{"formula": "β-Si3N4", "case": "interstitial Fe atom, in its lowest form at each charge", "xc": "DFT-HSE06", "remark": "not checked against measurements", "(+1/0) charge transition level above the VBM [eV]": 4.70, "pressure coefficient of ε(+1/0) − E_V [meV/GPa]": -3, "pressure coefficient of the (+1/0) transition level relative to the conduction band, as depth below the CBM [meV/GPa]": 17}
{"formula": "clean InAs(110) surface", "case": "reaction Sb (adatom) + As (top layer) → Sb (top layer) + As (adatom) (incorporation of an adatom), 1.57 nm² cell", "xc": "rev-vdW-DF2//r²SCAN+rVV10", "remark": "not checked against measurements", "ΔE_inc (negative if favourable) [eV]": 0.34}
{"formula": "freestanding (110)-oriented film of rocksalt ZnO (Fm-3m, 10 cation layers thick)", "case": "2×2 cell, with 3 H2O taken up on each face per 51 Å² cell", "xc": "one-shot HSE06 on r²SCAN+rVV10 orbitals and geometries", "remark": "the same calculation in r2SCAN+rVV10 missed its lab check", "E_surf (mean of both faces, relative to the crystal and free H2O at 0 K) [J m-2]": -0.01, "reaction energy per H2O taken up by the bare film (negative if exothermic) [eV]": -1.754}
{"formula": "orthorhombic HfO2", "sg": "No. 29", "case": "Ce dopant on a Hf site", "xc": "DFT-HSE06", "nearest-neighbour distance d_NN of Ce (neighbour: O), charge 0 [angstrom]": 2.10, "distance of the Ce atom from the lattice site, charge 0 [angstrom]": 0.10, "nearest-neighbour distance d_NN of Ce (neighbour: O), charge -1 [angstrom]": 2.20, "distance of the Ce atom from the lattice site, charge -1 [angstrom]": 0.12}
{"formula": "amorphous ternary oxide containing indium and zinc in a mole ratio of 2 to 1", "case": "In atom (bonded to 5 O; to 6 O without the defect; 2.99 Å from the defect) at an O vacancy (charge +2; the missing O was bonded to 2 In and 1 Zn; nearest metals In at 2.1 Å, Zn at 2.4 Å, In at 3.0 Å, Zn at 3.0 Å and In at 3.2 Å)", "xc": "HSE06 on r²SCAN geometries", "remark": "such values missed their lab check, which had only other elements; a learned potential made the glass; includes a lasting rearrangement of the glass", "indium-115 quadrupolar coupling C_Q [MHz]": -178}
{"formula": "oxygen-vacancy–hydrogen complex near the interface of an amorphous Al2O3 film on amorphous SiO2", "case": "1.7 Å into the amorphous SiO2 from interface 1", "xc": "HISS", "remark": "one site in one model; a metastable level in HSE06; the same calculation in HSE06 missed its lab check", "defect level (0/-1) above E_V of a-Al2O3 [eV]": 4.49}
{"formula": "amorphous In-Ga-Zn-O (In:Ga:Zn = 4:1:1)", "case": "O atom (bonded to 4 In; 2.71 Å from the defect) at an O vacancy holding one H (charge -1; as H on metal; the missing O was bonded to 4 In; nearest metals In at 1.8 Å, In at 2.1 Å, In at 2.5 Å, In at 2.5 Å and Ga at 3.4 Å)", "xc": "DFT-r2SCAN", "remark": "such values missed their lab check; a learned potential made the glass; it may ionize in a larger cell; metals trap two of the electrons, and in HSE06 such forms are almost never as stable as charge +1; the sign means little, as η is near 1", "oxygen-17 quadrupolar coupling C_Q [MHz]": -2.49, "EFG tensor asymmetry": 0.92}
{"formula": "monoclinic ZrO2", "sg": "P21/c", "case": "Al on Zr's site next to Al on Zr's site, charge -1, spin 1/2, about C1 symmetry, nucleus: Zr with 7 O at 2.09 to 2.25 Å, 4.0 Å from the atom with the most spin", "xc": "DD-PBE0 on HSE06 geometries", "remark": "this charge is never the stable one; the isotropic part lacks core polarization", "anisotropic component (A∥ − A_iso)/2 of the ⁹¹Zr hyperfine tensor [MHz]": -0.76}
{"formula": "the reaction Ir(EtCp)(chd)* → Ir(chd)* + (EtCp)* on Ir(211) precovered with 1.6 (EtCp) per nm²", "case": "1.82 nm² cell, chd: 1,3-cyclohexadiene", "xc": "harmonic transition-state theory on rev-vdW-DF2", "remark": "this method missed its lab check on clean surfaces' barriers; an adsorbate's ring lies on the surface, and has nearly left its metal; the barrier may be far too high, as the path may not begin at the reactant's lowest pose; may be too fast, as any rise to the separated fragments isn't counted", "log10 of the forward rate constant in s⁻¹ at 200 °C": 3.9, "log10 of the forward rate constant in s⁻¹ at 300 °C": 5.6, "log10 of the forward rate constant in s⁻¹ at 400 °C": 6.8}
{"formula": "amorphous Al2O3 layer on a bixbyite-structured In2O3(001) substrate", "case": "O atom (bonded to 1 Al at 1.80 Å and 2 In at 2.08 to 2.14 Å; 2.9 Å from the defect's centre; 0.1 Å into the amorphous Al2O3 from the interface) at an O vacancy with added Cl (charge +1; 2.5 Å into the bixbyite In2O3 from the interface) in a stack", "xc": "r²SCAN ΔSCF on HSE06 geometries", "remark": "atoms' shifts narrowly missed their lab check; one small model of the interface; includes a wider rearrangement of the stack; includes this model's interface dipole", "core-level O 1s binding-energy shift (relative to the mean line inside the bixbyite In2O3 without the defect) [eV]": 0.14}
{"formula": "amorphous ternary oxide containing gallium and zinc in a mole ratio of 5 to 1", "case": "O atom (neighbours Ga at 1.83 Å (which has 4 O), Ga at 1.90 Å (3 O), Zn at 1.99 Å (4 O); 3.01 Å from the defect) at an O vacancy (charge 0; the missing O was bonded to 2 Ga and 1 Zn; nearest metals Ga at 1.6 Å, Ga at 1.8 Å, Zn at 2.5 Å, Ga at 3.0 Å and Ga at 3.3 Å), 1 eV broadening, energy scale calibrated to ZnO's measured peak", "xc": "r²SCAN with half a core hole", "remark": "not checked against measurements; a learned potential made the glass", "cross section at the 1st of 3 maxima in the O K-edge NEXAFS spectrum [Mb]": 1.02, "absolute height of the 2nd of 3 peaks in the oxygen K-edge absorption spectrum [Mb]": 0.82, "O K-edge absorption cross section at the 3rd of 3 peaks [Mb]": 0.69}
{"formula": "low quartz (SiO2)", "case": "P dopant on a Si site next to a Mg dopant on a Si site, net spin 1 μB at charge -2 and 0 μB at charge -3", "xc": "DFT-r2SCAN", "remark": "one charge is never the lowest (negative U); the pair isn't bound at some charges; an unsure charge correction; this method missed its lab check", "(-2/-3) charge transition level above the VBM [eV]": 5.80, "(-2/-3) charge transition level below the CBM [eV]": 0.81}